Computed values

According to PET-OMAD-S (machine-learned potential), monoclinic AlHgInSe<sub>4</sub> (space group #5) has a mixing energy relative to HgIn<sub>2</sub>Se<sub>4</sub> and HgAl<sub>2</sub>Se<sub>4</sub> in the I-4 structure of 0.737 meV/atom.